ThFe4P12 in Im-3 was studied in PBEsol, where its shear modulus of elasticity equals 149 GPa and its E-modulus equals 350 GPa.